{"formula": "MgBiSbO6", "sg": "P321", "case": "(03-32) surface plane", "xc": "band alignment in G0W0 (on r2SCAN's bands)", "remark": "a learned potential puts a cut that couldn't be used 0.15 J/m² lower", "ionisation energy of the most stable surface (G₀W₀) [eV]": 8.55, "depth of the G0W0 quasiparticle conduction band edge below the vacuum level [eV]": 6.41}
{"formula": "Ba3P6O6N8", "sg": "P-3", "case": "(10-10) surface", "xc": "band alignment in G0W0 (on r2SCAN's bands)", "remark": "about 1.9 eV less on a face of like energy", "ionisation energy of the most stable surface (G₀W₀) [eV]": 6.59, "EA (G0W0, most stable surface) [eV]": -0.44}